Calculated properties

compound, system, theory, remark, "core-level W 4f7/2 binding energy (from the Fermi level, calibrated to one measured line) [eV]", core-level W 4f7/2 binding-energy shift (relative to the substrate's own line) [eV], initial-state part of the W 4f7/2 shift (relative to the substrate's own line) [eV], final-state (screening) part of the W 4f7/2 shift (relative to the substrate's own line) [eV]
W(110)-(2×1) with 0.5 ML of O in threefold hollow sites, "surface W atom (bonded to 2 O and 10 W, and to F of the adsorbate; 1.2 Å below the adsorbate-free surface's top heavy atom) beside reacted MoF6 (split into F5Mo (on O and W) and F (on W)), coverage 0.88 per nm²", r²SCAN ΔSCF on r²SCAN+rVV10 geometries, "its lab check passed, but had no case like this; other products may be lower", 31.83, 0.44, 0.60, -0.16